Within CCSD(T)//PBE0-D3(BJ), the gas-phase reaction Ir(EtCp)(cod) → IrH(cod) + cyclo[C(CHCH3)CHCHCHCH] (cod: 1,5-cyclooctadiene) (remark: not checked against measurements) is found to have a reaction enthalpy at 298 K of 350.8 kJ/mol.

Within PBEsol (partly with r2SCAN force constants) + T-matrix and Boltzmann transport, a Se dopant on a C site in 4H-SiC (4H polytype, C(h) site, q = +2, no phonon-carrier scattering, defect concentration 1×10²⁰ cm⁻³, T = 300 K, RTA) (remark: the same calculation in r2SCAN missed its lab check on dopants that give free carriers; the defect's scattering is probably a little low) is found to have a phonon frequency (below which 50% of the heat is carried) of 2.6 THz and a phonon mean free path (below which 50% of the heat is carried) of 1500 nm.

Within DFT-HSE06, interstitial H in amorphous In2O3 (180-atom sample no. 1, Fermi level at the conduction band minimum, against ½H2) (remark: a learned potential made the glass; not checked against measurements) is found to have a formation energy at the most stable site (charge +1) of -1.60 eV and a formation energy at the most stable site (charge -1, counting only the hydride at -1) of 1.36 eV.

Within r2SCAN+rVV10, rutile-type TiO$_{2}$ with 2 La and 1 W substituted on the Ti sublattice per 8-formula-unit cell (most stable configuration found, fully relaxed cell, P1 symmetry) (remark: not checked against measurements; the rutile cell is partly reconstructed) is found to have a share of O in the valence band edge of 0.97, a share of Ti in the conduction band edge of 0.54, a share of W in the conduction band edge of 0.32 and a share of O in the conduction band edge of 0.12.

Within r2SCAN ΔSCF on r2SCAN+rVV10 geometries, a C atom (in C2H5; bonded to 3 H and C) of reacted EtI (split into C2H5 (on Ru) and I (on Ru)) on clean (0001) surface of ruthenium (surface concentration Γ = 0.99 nm⁻²) (remark: not checked against measurements; other products may be lower) is found to have a core-level C 1s binding-energy shift (relative to C bonded to 3 H and C in gaseous EtI, after adding the adsorbate-free surface's work function) of -1.68 eV, an initial-state part of the C 1s shift (relative to C bonded to 3 H and C in gaseous EtI, after adding the adsorbate-free surface's work function) of 1.19 eV and a final-state (screening) part of the C 1s shift (relative to C bonded to 3 H and C in gaseous EtI, after adding the adsorbate-free surface's work function) of -2.87 eV.

The reaction N-H* + AlMe2(OiPr) → N-AlMe(OiPr)* + CH4 (first ligand exchange) on β-Si$_{3}$N$_{4}$(0001) surface with 6.0 NH$_{2}$/nm² and 6.0 NH/nm² (1.50 nm² surface cell) was studied in transition-state theory on ωB97M-V//r2SCAN+rVV10 with a CCSD(T) cluster correction (remark: r2SCAN+rVV10 missed its lab check on barriers), where its log10 of the rate constant of crossing the barrier in s⁻¹ (from the adsorbed state, 100 °C) equals -7.0, its log10 of the rate constant of crossing the barrier in s⁻¹ (from the adsorbed state, 200 °C) equals -2.8, its log10 of the rate constant of crossing the barrier in s⁻¹ (from the adsorbed state, 300 °C) equals -0.1 and its log10 of the rate constant of crossing the barrier in s⁻¹ (from the adsorbed state, 400 °C) equals 1.9.

Within PBEsol ΔSCF on r2SCAN+rVV10 geometries, a W atom (in F5W; bonded to 5 F, and to O of the surface) of reacted WF6 (split into F5W (on O) and F (on Si)) on amorphous SiO$_{2}$ with 4.1 OH groups/nm² (surface concentration Γ = 0.69 nm⁻²) (remark: its lab check passed, but had no case like this; one small patch, and a learned potential made the glass; the surface is metastable, as it has a lower form; its calibration, in a metal, may not carry over; other products may be lower; less sure, as electrons probably drifted into a level that the hole pulls down; functionals disagree widely; less sure for a transition metal in a compound) is found to have a core-level W 4f7/2 binding energy (from the vacuum level of the adsorbate-free surface, calibrated to one measured line) of 43.48 eV.

Within transition-state theory on r2SCAN+rVV10, the reaction [C6H6N]* + Hf(MeCp)2Me(OMe) → Me* + [C6H6N]Hf(MeCp)2(OMe) (Hf(MeCp)2Me(OMe) = methoxo(methyl)bis(methylcyclopentadienyl)hafnium) at a full inhibitor layer of aniline (bound by aniline + OH* → C6H6N* + H2O; 4.2 per nm²) on amorphous HfO$_{2}$ with 6.7 OH/nm² (A = 1.19 nm², P = 10 Pa) (remark: not checked against measurements; one patch of a glass that a learned potential made; with estimated vibrations) is found to have a Arrhenius activation energy of desorption of the gaseous product (250 °C) of 0.85 eV, a log10 of the prefactor of desorption of the gaseous product in s⁻¹ (250 °C) of 20.4 and a log10 of the rate constant of desorption of the gaseous product in s⁻¹ (250 °C) of 12.2.

Within DD-PBE0 on HSE06 geometries, the Sn-Si pair ($\mathrm{Sn_{Si}}$–$\mathrm{Si_{i}}$) in Si (charge +1, spin 1/2, about Cs symmetry, nucleus: Si with 5 Si at 2.34 to 2.45 Å, 2.44 Å from the atom with the most spin) (remark: this charge is never the stable one; the isotropic part lacks core polarization) is found to have an isotropic ²⁹Si hyperfine coupling a of -42.1 MHz and an axial ²⁹Si hyperfine coupling b (A∥ = a + 2b) of -2.83 MHz.

Within HSE06 (partly with r2SCAN force constants) + T-matrix and Boltzmann transport, an Y dopant on a Mg site in MgO (defect charge +1, conc. 1E20 cm-3, temp. 300 K, relaxation-time approx., w/o free-carrier scattering) (remark: the same calculation in r2SCAN missed its lab check on dopants that give free carriers; the defect's scattering is probably a little low) is found to have a phonon frequency (below which 50% of the heat is carried) of 5.9 THz and a phonon mean free path (below which 50% of the heat is carried) of 28 nm.

Within ωB97M-V/SMD//B3LYP-D4, the aqueous cleavage of the Si-Si bond of SiH(NH2)2-SiH3 (a cluster model of silicon-rich nitride) by HF2⁻ (with 3 extra explicit water molecules and 1 M etchant, via an associative route) (remark: this method missed its lab check) is found to have a Gibbs energy of the reactant complex relative to the separated reactants (25 °C) of 35.1 kJ/mol, a Gibbs energy of the first intermediate relative to the separated reactants (adduct, 25 °C) of -31.7 kJ/mol, a Gibbs energy of the second transition state relative to the separated reactants (Si-F forms, 25 °C) of 24.1 kJ/mol, a Gibbs energy of the second intermediate relative to the separated reactants (adduct, 25 °C) of -7.4 kJ/mol, a Gibbs energy of the third transition state relative to the separated reactants (Si-Si breaks, 25 °C) of 14.6 kJ/mol and a Gibbs energy of the third intermediate relative to the separated reactants (with the bond broken and a new group on the center, 25 °C) of -30.2 kJ/mol.

An O atom (bonded to 1 In and 2 Zn at 1.89 to 2.09 Å) in amorphous InGaZnO4 (cooled at 270 K/ps) (defect-free, quenched sample 2) was studied in HSE06 on r2SCAN geometries (remark: such values missed their lab check; a learned potential made the glass), where its quadrupole coupling C_Q of ¹⁷O equals 1.81 MHz.

The reaction Zn* + 2 Cl* + 2 CO(g) → Zn vacancy + ZnCl2(CO)2(g) at a top Zn atom (originally bonded to 4 Cl) on δ-ZnCl$_{2}$ cut to expose its (100) plane (1.82 nm² surface cell) was studied in HSE06-D3(BJ)//r2SCAN+rVV10 (remark: not checked against measurements), where its overall reaction energy per atom removed equals 2.23 eV.

Within r2SCAN+rVV10, one Fe atom on free-standing monolayer 1T-TiS2 with one S vacancy in the upper face (at the transition state for passing through) is found to have a height above the sheet's mid-plane of -0.64 Å, a Bader charge of Fe of 0.69 e, a Hirshfeld moment of Fe of 2.86 μB, a net spin moment of 0 μB, a shortest Fe-S distance of 2.14 Å and a shortest Fe-Ti distance of 2.54 Å.

a free-standing (010) slab of polar orthorhombic (Pca21) Hf$_{0.5}$Zr$_{0.5}$O$_{2}$ with 2 cation layers (polar axis c, Hf and Zr in alternate planes, in-plane lattice relaxed, with areas as cut, bare) was studied in r2SCAN+rVV10 (remark: not checked against measurements; the film left that phase as it relaxed, and what it became depends on the search; rough), where its energy of a triplet state above the singlet equals 4.2 eV.

the aqueous conversion of [Nb(O2)3(H2O)]⁻ (roughly capped octahedral, singlet, ligand bound by 6 O) to [Nb(HO2)(O2)2(OH)]⁻ (pentagonal pyramidal, singlet, ligand bound by 5 O, protonated at O) (balanced by liquid water; ligand, in any protonation state: peroxide) was studied in ωB97M-V/SMD//B3LYP-D4 with no outer waters (remark: not checked against measurements), where its standard Gibbs energy change at 25 °C equals 18.1 kJ/mol.

cyclo[C(CH$_{2}$CH$_{3}$)(SiCl$_{2}$)CHCHCHCH](ads) on NiSi(111), Ni/Si-terminated was studied in r2SCAN+rVV10//rev-vdW-DF2 (remark: the same calculation in rev-vdW-DF2 missed its lab check), where its formation energy (against CH4(g), SiH4(g), HCl(g) and H2(g)) equals 3.82 eV.

Within ωB97M-V//ωB97X-D3(BJ), the gas-phase dissociative electron attachment e⁻ + MeCpH → C6H7⁻ (SMILES [CH2]C1=CC=CC1) + H (parent molecule: 1-methylcyclopentadiene) (remark: not checked against measurements) is found to have a thermochemical threshold energy at 0 K of 2.93 eV.

the O$_{2}$ adsorption complex on OH-covered amorphous Al$_{2}$O$_{3}$, with 7.2 OH groups/nm² (0.90 intact molecules per nm²) was studied in ωB97M-V//r2SCAN+rVV10 (remark: not checked against measurements; one small patch, and a learned potential made the glass; the surface is metastable, as it has a lower form), where its adsorption energy (negative if bound) equals -0.20 eV.

The reaction MoCl5 → MoCl5* (between the inhibitors) at a full inhibitor layer of butylamine (bound by BuNH2 → C4H10N* + ½ H2; 5.9 per nm²) on bare molybdenum(110) (1.54 nm² supercell) was studied in r2SCAN+rVV10 (remark: not checked against measurements; the inhibitors move aside, over an unknown barrier; the top may be a constrained point on the way into the layer), where its transition-state energy (relative to the separated reactants) equals 0.28 eV.

perovskite SrTiO3 with 2 Ca for Sr in 8 formula units (one quasi-random cell, stress-free, space group Pmm2, pseudocubic axes a ≤ b ≤ c) was studied in PBEsol on r2SCAN+rVV10 geometries (remark: not checked against measurements), where its mean Born effective charge of Ca along a equals 2.52 e, its mean Born effective charge of Ca along b equals 2.51 e, its mean Born effective charge of Ca along c equals 2.57 e, its mean Born effective charge of Sr along a equals 2.52 e, its mean Born effective charge of Sr along b equals 2.53 e and its mean Born effective charge of Sr along c equals 2.59 e.

Within transition-state theory with Eckart tunneling on r2SCAN-D4//ωB97X-D3(BJ), the reaction of HfCl$_{4}$ with H$_{2}$O$_{2}$ to form Hf(OOH)Cl$_{3}$ and HCl in the gas phase (remark: the same calculation in ωB97M-V missed its lab check on rates) is found to have a log10 of the rate constant in cm³ molecule⁻¹ s⁻¹ (100 °C, high-pressure limit) of -12.1, a log10 of the rate constant in cm³ molecule⁻¹ s⁻¹ (200 °C, high-pressure limit) of -12.5, a log10 of the rate constant in cm³ molecule⁻¹ s⁻¹ (300 °C, high-pressure limit) of -12.7 and a log10 of the rate constant in cm³ molecule⁻¹ s⁻¹ (400 °C, high-pressure limit) of -12.8.

a 2-atom Ru cluster on Si0.5Ge0.5(100)-(2×1), with one H on each dimer atom (lowest form found, including any reaction with the surface) was studied in DFT-PBEsol (remark: the same calculation in r2SCAN+rVV10 missed its lab check; an atom lies within the surface; it reacts with the surface, and a lower structure may well be missing), where its binding energy per atom against isolated adatoms (positive if bound) equals 0.57 eV, its energy per atom relative to the bulk metal equals 1.88 eV and its binding energy per atom against free atoms (positive if bound) equals 5.89 eV.

monoclinic HfO$_{2}$ (P21/c), 25% Zr on cation sites, with adjacent dopant planes stacked along the polar phase's c axis (variable-cell relaxation to zero stress, Hf$_{24}$Zr$_{8}$O$_{64}$ supercell) was studied in DFT-HSE06, where its mean static permittivity (at fixed strain) equals 17.5, its lowest principal static permittivity (at fixed strain) equals 14.7, its middle principal static permittivity (at fixed strain) equals 18.0 and its highest principal static permittivity (at fixed strain) equals 19.8.

Within DD-PBE0 on HSE06 geometries, the O-vacancy pair ($\mathrm{O_{N}}$–$\mathrm{Va_{Ga}}$) in GaN (charge -1, spin 1/2, about C1 symmetry, nucleus: Ga with 4 N at 1.92 to 1.96 Å, 1.92 Å from the atom with the most spin) is found to have a quadrupole coupling eQVzz/h of ⁶⁹Ga of 13.8 MHz and a net spin on the atom (in its Voronoi cell) of -0.005 electrons.

Within RPBE on rescaled rev-vdW-DF2 geometries, substitutional Ga at the Al site 2.2 Å below the Al/Rh-terminated RhAl(110) surface (remark: the same calculation in rev-vdW-DF2 missed its lab check on pure metals) is found to have a substitution energy (Ga taken from gaseous GaH3 minus 3/2 H2, Al returned to solid Al) of -0.33 eV and a segregation energy (from the like site 4.3 Å deep, negative if this site is favored) of -0.02 eV.

Within scalar-relativistic r2SCAN, the N + Bi system (two neutral atoms in free space) (interaction energy as a fraction of the bare internuclear repulsion, lowest state identified) (remark: not checked against measurements) is found to have a screening function (0.2 Å apart) of 0.219, a screening function (0.25 Å apart) of 0.171, a screening function (0.3 Å apart) of 0.134, a screening function (0.35 Å apart) of 0.106, a screening function (0.4 Å apart) of 0.0850 and a screening function (0.45 Å apart) of 0.0693.

famatinite Cu3SbS4 in I-42m (r2SCAN structure) was studied in DFT-PBEsol (remark: it has a gap, or nearly one, in some functional, so may be no metal), where its mean Fermi velocity equals 2.85 ×10⁵ m/s.

Within ωB97M-V//ωB97X-D3(BJ), the gas-phase reaction HfCl$_{3}$(NiPr$_{2}$)⁺ → HfCl$_{2}$(NiPr$_{2}$)⁺ (rearranged) + Cl (remark: not checked against measurements) is found to have a dissociation energy at 0 K of 3.27 eV.

Within PBE0-D3(BJ)/SMD//B3LYP-D4 with no outer waters, the reaction of [HfF(OH)$_{3}$(H$_{2}$O)$_{2}$] with HF in water to give [HfF$_{2}$(OH)$_{2}$(H$_{2}$O)$_{2}$] and H$_{2}$O (remark: not checked against measurements, and ωB97M-V/SMD's mean absolute error on binding constants is 8.1 log units) is found to have a log10 of the equilibrium constant at 25 °C of 11.0.

Within PBEsol ΔSCF on r2SCAN+rVV10 geometries, a Cl atom (in ClMoO2; bonded to Mo) of the adsorbed product of the step MoO2Cl2 → MoO2Cl* + Cl* on bare Pt(111) (coverage 0.94 per nm²) (remark: its lab check passed, but had no case like this; the program warned about the relaxation's electronic state; the product may have lower forms) is found to have a core-level Cl 2p3/2 binding energy (from the Fermi level, calibrated to one measured line) of 198.26 eV.

Within scalar-relativistic Hartree-Fock, the Tc + Sn system (two neutral atoms in free space) (lowest electronic state found, relative to the separated-atom limit) (remark: not checked against measurements) is found to have an interaction energy (2.4 Å apart) of -0.293 eV.